## monoclinic ordered NbIrSn0.5Ge0.5 (space group Pm)
HSE results
calculated band gap: 1.2 eV

## Rb2LiNp2S6 (space group C2/m)
HSE results
calculated band gap: 1.0 eV

## monoclinic BaGeO3 (space group C2/c)
HSE results
calculated band gap: 5.2 eV

## orthorhombic In2PaNbO8 (indium protactinium niobium oxide) (space group Cmmm)
HSE results
calculated band gap: 4.2 eV